GaIn3O6 (space group #146), neutral O vacancy defect (site 2 of 2), 40-atom supercell, referenced to the pure elements by LDA (remark: doubtful: it includes the strain energy of another functional's geometry) => formation energy 4.41 eV
SnHfO4 (space group #13), (0 0 1)-oriented surface, film thickness 7.9 Å by GGA-PBE => electron affinity 3.80 eV
AlGaO3 (space group #148), (10-11)-oriented surface, film thickness 8.1 Å by PBE0@PBE => electron affinity 3.67 eV
PbBr2 (space group #62), free-standing 2D crystal, layer number N = 1 by r2SCAN+rVV10 => ionization potential 7.26 eV